r2SCAN predicts that Re_Si at a Lomer edge dislocation in Si [Fd-3m] (Burgers vector 1/2⟨110⟩, line along ⟨110⟩, glide plane (001), core structure: 5/7 ring, one defect per 15.4 Å of line) (remark: the crystal between the cell's cores is strongly sheared) has a distance from Re to its nearest atom (in the bulk, charge -1) of 2.34 Å and a Löwdin charge of Re (in the bulk, charge -1) of 0.06 e.